DFT results

[HSEsol] Zr₃IrRhAuZn₃ in P3, point defect Rh_Zr⁰, 27-atom cell: density of states N(E) averaged over approximately EF ± 0.4 eV = 0.467 states/eV per atom